Tl3Mn2ScTe6 (C2/m) by r²SCAN+rVV10 => band center ε_3d − E_F of occupied Sc states -2.26 eV, n(Te 5s) per atom summed over filled states 1.8, band center ε_5s − E_F of occupied Te states -11.04 eV, n(Te 5p) per atom summed over filled states 4.6, band center ε_5p − E_F of occupied Te states -2.50 eV
Cs2LiTlBi2 (Ibam) by r²SCAN+rVV10 => band center ε_6s − E_F of occupied Bi states -10.27 eV, n(Bi 6p) per atom summed over filled states 4.1, band center ε_6p − E_F of occupied Bi states -1.40 eV
AgInBr5 (C2/c) by r²SCAN+rVV10 => band center ε_4p − E_F of occupied Br states -2.02 eV
BaSn2As2 (R-3m) by r²SCAN+rVV10 => band center ε_4s − E_F of occupied As states -11.14 eV, n(As 4p) per atom summed over filled states 4.1, band center ε_4p − E_F of occupied As states -3.10 eV
La8As4Se3 (C2/m) by r²SCAN+rVV10 => band center ε_4p − E_F of occupied As states -2.56 eV, n(Se 4p) per atom summed over filled states 4.5, band center ε_4p − E_F of occupied Se states -4.19 eV
Y3ScAs4 (Cmmm) by r²SCAN => band center ε_4p − E_F of occupied As states -2.36 eV
La4AsTe2Se (P2/m) by r²SCAN+rVV10 => band center ε_4p − E_F of occupied As states -2.78 eV, n(Te 5s) per atom summed over filled states 1.6, band center ε_5s − E_F of occupied Te states -12.04 eV, n(Te 5p) per atom summed over filled states 4.4, band center ε_5p − E_F of occupied Te states -3.74 eV, n(Se 4p) per atom summed over filled states 4.4
Pu2Tc2Ge2C (C2/m) by r²SCAN => band center ε_4s − E_F of occupied Ge states -9.11 eV, n(Ge 4p) per atom summed over filled states 2.7, band center ε_4p − E_F of occupied Ge states -3.10 eV, n(C 2p) per atom summed over filled states 3.0, band center ε_2p − E_F of occupied C states -3.95 eV